gas-phase metathesis RuOF4 + SiH3N(CH3)2 → RuO(N(CH3)2)F3 + SiH3F by ωB97M-V//ωB97X-D3(BJ) (remark: not checked against measurements) → 298 K activation enthalpy for the singlet channel measured from the separated-reactant asymptote -99.7 kJ mol⁻¹
NbSi2 (niobium silicide) [P6_222], point defect V_Nb by PBEsol (remark: the same calculation in r2SCAN missed its lab check on diffusion in compounds) → effective energy of formation of the defect at 300 °C, stoichiometric crystal 2.50 eV
gas-phase ligand exchange Ru(C2H5)Cp(CO)2 + AlCl3 → Ru(C2H5)Cl(CO)2 + AlCpCl2 by ωB97X-D3(BJ) → newly formed Ru–Cl bond distance in product 1 2.32 angstrom, MBO(Ru–Cl) for the new bond in the first product 0.84, charge on Ru in the first product from Hirshfeld population analysis 0.35 e, d(Al–C) of the new bond in the second product 2.19 angstrom, Mayer bond order (MBO) of the newly formed Al–C bond in the second product 2.18, Hirshfeld charge of the aluminum atom in the second product 0.46 e
Ta segregated at the Σ9 (221)[1-10] symmetric tilt grain boundary in bcc Mo, one solute per 0.89 nm² of boundary area by r²SCAN (remark: not checked against measurements) → solute energy at the fracture surface, left in place after cleavage, relative to substitutional solution in bulk Mo (negative = segregates) 0.03 eV
an isolated pair of neutral Al and Si atoms, lowest electronic state found, spin-unrestricted by scalar-relativistic r2SCAN → total spin squared ⟨S²⟩ at an interatomic distance of 0.4 Å 1.48, total spin squared ⟨S²⟩ at an interatomic distance of 0.45 Å 0.76, total spin squared ⟨S²⟩ at an interatomic distance of 0.5 Å 0.76, total spin squared ⟨S²⟩ at an interatomic distance of 0.6 Å 0.76, total spin squared ⟨S²⟩ at an interatomic distance of 0.7 Å 0.76, total spin squared ⟨S²⟩ at an interatomic distance of 0.8 Å 0.76
InHFCl → InHF + Cl (gas phase) by CCSD(T)//ωB97X-D3(BJ) (remark: not checked against measurements) → bond strength (BDE, 0 K) 3.91 eV
InGaZnO4 (indium gallium zinc oxide) [P2/m], Al_Ga-O_i pair, ordered rows of Ga and Zn, defect charge +1, C1 (pseudo-Cs) symmetry by HSE06 at r2SCAN's lattice → d(O–O) at the defect 1.299 angstrom, ⟨d(Al–O)⟩ over 4 O neighbors of the defect Al 1.817 angstrom
a-Si:H with 10 at.% H (H12Si108 model), one CH4 molecule by PBE0-D3(BJ) on r2SCAN+rVV10 geometries (remark: not checked against measurements; a learned potential made the glass; in some cells a lower path may be missing, or what the saddle joins is unconfirmed, or the barrier is only a lower bound for its path, or one of the path's saddles is unconfirmed, so the barrier may be too low) → median percolation barrier for permeation through 5 glass cells, each measured from the free gas 4.68 eV, median of ETS − E_min for diffusion over 5 cells (TS: highest point of the easiest path through the glass, min: lowest-energy site) 5.04 eV
wurtzite GaN [P6_3mc], point defect Ge_N, charge +2, spin 3/2, about C3v symmetry, nucleus: Ga with 3 N at 1.90 Å and 1 Ge at 2.39 Å, 2.39 Å from the atom with the most spin, mean of 3 alike by PBEsol on HSE06 geometries → ⁶⁹Ga quadrupolar coupling constant CQ 47.8 MHz, spin density integrated over the atom's Voronoi cell 0.132 electrons
gaseous Nb(NtBu)(OH)⁺, doublet, cation of: (tert-butylimido)(hydroxo)niobium by ωB97X-D3(BJ) → Hirshfeld charge of the niobium atom 1.08 e, Hirshfeld partial charge of the tert-butylimido (NtBu) ligand 0.00 e, Hirshfeld charge of the hydroxo ligand -0.08 e, unpaired spin population on niobium from Hirshfeld analysis 1.02, Hirshfeld spin on the t-butylimido ligand -0.03, Hirshfeld spin population on the hydroxo ligand 0.01
pair of neutral Ni and La atoms in vacuum, energies in the center-of-mass system, collision at zero impact parameter, lowest state found by scalar-relativistic Hartree-Fock (remark: not checked against measurements) → r_min(E = 10 eV) 1.642 angstrom, r_min(E = 30 eV) 1.349 angstrom, r_min(E = 100 eV) 1.082 angstrom, r_min(E = 300 eV) 0.864 angstrom, r_min(E = 1000 eV) 0.636 angstrom, r_min(E = 3000 eV) 0.4559 angstrom
clean W(110) surface, reaction [I]* + MoCl5 → Cl* + [I]MoCl4* at a full inhibitor layer of iodoethane (bound by EtI → C2H4* + I* + ½ H2; 2.7 per nm²), A = 1.48 nm², P = 10 Pa by transition-state theory on r2SCAN+rVV10 (remark: not checked against measurements; the adsorbed precursor is ionized, so this holds only at about one per cell; the product can fall back, so it assumes a further step that takes 1 s; with estimated vibrations) → log10 of the net turnover frequency in s⁻¹ at 250 °C, neglecting competing reactions -4.8, log10 of the net turnover frequency in s⁻¹ at 400 °C, neglecting competing reactions -4.8, log10 of the net turnover frequency in s⁻¹ at 550 °C, neglecting competing reactions -6.6
a-Ta2O5 (4.7 OH/nm²), reaction Ru(tmm)(CO)3 → Ru(tmm)(CO)2* + CO (Ru(tmm)(CO)3 = tricarbonyl(trimethylenemethane)ruthenium) at a full inhibitor layer of trimethoxy(propyl)silane (bound by Si(nPr)(OMe)3 + H* → SiC5H13O2* + CH4O; 1.6 per nm²), A = 1.27 nm², P = 10 Pa by transition-state theory on ωB97M-V//r2SCAN+rVV10 (remark: not checked against measurements; an unconfirmed saddle; one patch of a glass that a learned potential made; the slab has a lower form; with estimated vibrations) → log10 of the net turnover frequency in s⁻¹ at 150 °C, neglecting competing reactions -12.4, log10 of the net turnover frequency in s⁻¹ at 250 °C, neglecting competing reactions -10.2, log10 of the net turnover frequency in s⁻¹ at 350 °C, neglecting competing reactions -8.7
clean Ir(111) surface, surface Ir atom (bonded to 9 Ir, and to Cl and Mo of the adsorbate; 0.1 Å above the adsorbate-free surface's top heavy atom) beside reacted MoOCl4 (split into Cl3MoO (on Ir) and Cl (on Ir)), at a coverage of 0.98/nm² by r2SCAN on r2SCAN+rVV10 geometries (remark: other products may be lower) → Ir Bader charge (ground state) 0.03 e, Bader charge on core-ionised Ir, counting the hole's positive charge -0.12 e
TaSi2 (tantalum silicide) [P6_222] by optB86b-vdW on r2SCAN geometries → formation energy -0.45 eV/atom; vs expt.: formation enthalpy = -28 kcal/mol (approximate value)
Al(CH3CH(CH3)O)(N(CH3)2)2 adsorbed on Al-terminated Al3Ti(110) by detailed balance with unit sticking on optB88-vdW//rev-vdW-DF2 (remark: the same calculation in rev-vdW-DF2 missed its lab check on binding energies) → base-10 logarithm of the desorption rate constant in s⁻¹ at 200 °C -10.2, base-10 logarithm of the desorption rate constant in s⁻¹ at 300 °C -4.7, base-10 logarithm of the desorption rate constant in s⁻¹ at 400 °C -0.8
fluorosilicate glass (SiOF) with 7% F (modelled as Si36F8O68), reaction Si-O + H2 → Si-H + H-O of one molecule with one Si-O bond, at one 1.62 Å bond picked as typical, with the attacked Si bonded to 4 O, and the leaving O to 2 Si at an angle of 128° to the bond by PBE0-D3(BJ) on r2SCAN+rVV10 geometries (remark: the glass is a bond-switching model; a higher saddle may lie on the way) → theoretical E_LUMO − E_HOMO at Γ for the TS cell 7.04 eV
Ta(HBr)(NH2)Br(ads) → Ta(NH2)Br(ads) + HBr(ads) on ε-TaN(10-11) (N termination) by rev-vdW-DF2 (remark: this method missed its lab check) → activation energy (Ea) relative to the adsorbed reactant state 0.09 eV
a-HfO2 (6.7 OH/nm²), tetrakis(dimethylamido)zirconium adsorbed, slab cell with a surface area of 1.19 nm² by r2SCAN+rVV10 (remark: one patch of a glass that a learned potential made) → shortest nitrogen–hydrogen distance, from the molecule to the surface 1.89 angstrom, net charge of the adsorbed molecule by Bader charge analysis 0.08 e
c-Si, As_Si-C_i pair, lowest-energy configuration for each charge state by r²SCAN → lowest principal value of the elastic dipole tensor for q = +1, EF = E_VBM (positive = expansive) -3.9 eV, middle principal elastic dipole moment at charge +1, Fermi level at VBM (sign convention: positive expands the crystal) 5.8 eV, elastic dipole tensor, max. principal value (q = +1, EF at VBM, > 0 for expansion) 16.7 eV
intermetallic Li2PtIn [F-43m] by LAK (remark: not checked against measurements) → resistivity–mean free path product, constant-λ approximation 9.44 ×10⁻¹⁶ Ω m²
the gas-phase dissociation AgI⁺ → Ag⁺ + I by ωB97M-V//ωB97X-D3(BJ) (remark: not checked against measurements; includes a large, rough spin-orbit shift) → fragmentation energy at 0 K 1.23 eV
C2H6(ads) → 2 CH3(ads) on Ni(111) by rev-vdW-DF2 → C–C distance at the transition state (breaking bond) 1.95 angstrom, imaginary frequency of the transition state (magnitude, rigid slab) 553 1/cm, net charge on the adsorbate at the saddle point (Bader partitioning) -0.11 e, ΔE_ZPE‡ for the forward reaction -0.16 eV
beta-Ga2O3 [C2/m], interstitial C, charge +2, C1 symmetry by PBEsol at r2SCAN's lattice → ⟨d(C–O)⟩ over 2 O neighbors of the defect C 1.289 angstrom